Simulation summary

At the r2SCAN+rVV10 level, an In atom (bonded to 3 C, and to O of the surface) of intact adsorbed InMe3 on bare, unpassivated (001) surface of the monoclinic polymorph of HfO2 (adsorbed at an areal density of 0.95/nm²) (remark: the surface is metastable, as it has a lower form) shows a minimum bond distance r_min(In–C) of 2.15 Å, a longest In-C bond distance of 2.48 Å, a bond length between adsorbate In and surface O of 2.14 Å and a height z (z = 0 at the top heavy atom of the adsorbate-free surface) of 2.1 Å.